DFT results

r²SCAN+D3(BJ) predicts that Cu4Ag4Ge (I4/mmm) has an enthalpy of formation of 0.15 eV per atom.